DFT results

[optB88-vdW on rev-vdW-DF2 geometries] adsorbate-free wurtzite-structure ZnO(10-10), ordered monolayer of the phosphonic acid C2H7O3P (R-PO(OH)2 → RPO3H* + H*, R = ethyl, H* on a surface anion) (remark: not checked against measurements; a small difference, which magnifies errors; at one density or more, a proton has passed between the heads, so the equation gives their average form): reaction energy per added molecule (on going from 2.98 to 3.98 per nm², negative if favourable) = -2.0 eV
[optB88-vdW on rev-vdW-DF2 geometries] clean RuAl(110), ordered monolayer of the phosphonic acid C4H11O3P (R-PO(OH)2 → RPO3H* + ½ H2, R = butyl) (remark: not checked against measurements; r2SCAN+rVV10's magnetism here may be an artefact; a small difference, which magnifies errors): reaction energy per added molecule (on going from 3.19 to 3.99 per nm², negative if favourable) = -2.3 eV
[optB88-vdW on rev-vdW-DF2 geometries] clean rutile GeO2(110) slab, ordered monolayer of the amine C12H27N (R-NH2 → RNH2*, R = dodecyl) (remark: not checked against measurements; sensitive to the slab's thickness; a small difference, which magnifies errors; at one density or more, not every molecule is bonded to the surface): reaction energy per added molecule (on going from 3.74 to 4.20 per nm², negative if favourable) = -1.9 eV
[optB88-vdW on rev-vdW-DF2 geometries] adsorbate-free β-phase Ga2O3(010), ordered monolayer of the amine C8H19N (R-NH2 → RNH2*, R = octyl) (remark: not checked against measurements; the uncoated surface has a lower, rebuilt form; a small difference, which magnifies errors; at one density or more, includes a rearrangement of the surface): reaction energy per added molecule (on going from 1.46 to 2.91 per nm², negative if favourable) = -2.2 eV, reaction energy per added molecule (on going from 2.91 to 4.37 per nm², negative if favourable) = -2.3 eV
[rev-vdW-DF2] bare Ta(110) surface, ordered monolayer of the phosphonic acid C2H7O3P (R-PO(OH)2 → RPO3H* + ½ H2, R = ethyl) (remark: not checked against measurements; a small difference, which magnifies errors): reaction energy per added molecule (on going from 3.72 to 4.35 per nm², negative if favourable) = -3.3 eV, reaction energy per added molecule (on going from 4.35 to 5.21 per nm², negative if favourable) = -2.4 eV
[BEEF-vdW on rev-vdW-DF2 geometries] bare θ-TaN(0001), ending in Ta, ordered monolayer of the amine C12H27N (R-NH2 → RNH2*, R = dodecyl) (remark: not checked against measurements; the uncoated surface has a lower, rebuilt form; a small difference, which magnifies errors): reaction energy per added molecule (on going from 3.84 to 4.48 per nm², negative if favourable) = -1.8 eV, reaction energy per added molecule (on going from 4.48 to 5.38 per nm², negative if favourable) = 0.2 eV
[optB88-vdW on rev-vdW-DF2 geometries] bare Al(111) surface, ordered monolayer of the carboxylic acid C7HF5O2 (R-COOH → RCOO* + ½ H2, R = pentafluorophenyl) (remark: not checked against measurements; a thicker slab binds a little more weakly; a small difference, which magnifies errors): reaction energy per added molecule (on going from 2.90 to 3.63 per nm², negative if favourable) = -3.3 eV, reaction energy per added molecule (on going from 3.63 to 4.15 per nm², negative if favourable) = -3.1 eV
[BEEF-vdW on rev-vdW-DF2 geometries] clean rutile TiO2(110) slab, ordered monolayer of the carboxylic acid C12H25NO2 (R-COOH → RCOO* + H*, R = 11-aminoundecyl, H* on a surface anion) (remark: not checked against measurements; sensitive to the slab's thickness; a small difference, which magnifies errors; at one density or more, protons moved, so the layer isn't quite the equation's product): reaction energy per added molecule (on going from 2.61 to 3.49 per nm², negative if favourable) = -2.0 eV